Simulation summary

## amorphous HfO2 surface bearing 6.7 OH per square nanometre, etch step *Hf + *OH + HF(g) + H2O(g) → *Hf-F + H2O(g) + H2O(g) (HF turning OH into H2O, with H2O as the proton's relay), lateral cell area of 1.19 nm²
r²SCAN+rVV10 results
remark: not checked against measurements; a better way to the gas may need less; one patch of a glass that a learned potential made
total desorption energy of both volatile products: 1.27 eV

## OH-terminated α-Al2O3(0001) (hydroxylated, 15.3 bridging groups per nm²), etch step *Al + *OH + HF(g) + NH3(g) → *Al-F + H2O(g) + NH3(g) (HF turning OH into H2O, with NH3 as the proton's relay), lateral cell area of 1.37 nm²
RPBE//r²SCAN+rVV10 results
remark: not checked against measurements; a better way to the gas may need less; a surface atom is also pulled from its site
total desorption energy of both volatile products: 0.26 eV

## a-SiO2 with Si-CH3 species at an areal density of 4.1 nm⁻², etch step (*O)2Si(CH3)2 + HF(g) + H2O(g) → (*O)2SiF(CH3) + CH4(g) + H2O(g) (HF replacing CH3, with H2O as the proton's relay), Si site with initial bond lengths Si-O 1.64, 1.65 Å and Si-C 1.84, 1.85 Å, breaking the 1.85 Å bond, 1.45 nm² cell
rev-vdW-DF2//r²SCAN+rVV10 results
remark: not checked against measurements; a better way to the gas may need less; may include the release of crowding strain; one patch of a glass that a learned potential made; one site of one small amorphous model
energy cost of releasing both volatile products from the surface into the gas phase: 0.45 eV

## amorphous InGaZnO4 surface bearing 6.9 OH per square nanometre, etch step *In + *OH + HF(g) + NH3(g) → *In-F + H2O(g) + NH3(g) (HF turning OH into H2O, with NH3 as the proton's relay, with its F going to In), lateral cell area of 1.16 nm²
ωB97M-V//r²SCAN+rVV10 results
remark: not checked against measurements; a better way to the gas may need less; one patch of a glass that a learned potential made; other bonds change too; the surface is metastable, as it has a lower form
total desorption energy of both volatile products: 1.47 eV